Calculated properties

Within DFT-PBEsol, Sr₂AuGa₄Ge₃ [P4̄m2] is found to have a density of states within about 0.4 eV of the Fermi level of 0.313 states/eV per atom.
Y₈Si₅As [I4̄] was studied in HSE03, where its density of states within about 0.4 eV of the Fermi level equals 0.558 states/eV per atom.
A neutral Si vacancy in Co3Si [Pm-3m] (32-atom cell) was studied in DFT-r2SCAN, where its density of states within about 0.4 eV of the Fermi level equals 0.799 states/eV per atom, its spin polarisation near the Fermi level equals -52.13 % and its largest spin moment on one atom equals 1.677 μB.
Sn5BiSb4 [Fmmm] was studied in DFT-r2SCAN, where its density of states within about 0.4 eV of the Fermi level equals 0.477 states/eV per atom.
Zr₅Pb₃S [P6₃/mcm] was studied in BEEF-vdW, where its density of states within about 0.4 eV of the Fermi level equals 0.565 states/eV per atom.
MgRuAs [P4/nmm] was studied in HSEsol, where its density of states within about 0.4 eV of the Fermi level equals 0.380 states/eV per atom.
The Tl(In) defect in ordered In₀.₅Ga₀.₅Sn [P4/mmm] (1 out of 8) was studied in EV93 (remark: doubtful: the cells may differ in a second way, such as a distortion that only some of them made, so their differences needn't come from the stated change), where its density of states within about 0.4 eV of the Fermi level equals 0.469 states/eV per atom.
Within DFT-PBEsol, the neutral V(In) defect (site 2 of 2) in Au₂In₂BiSb [P4̄m2] (supercell of 24 atoms) is found to have a density of states within about 0.4 eV of the Fermi level of 0.428 states/eV per atom.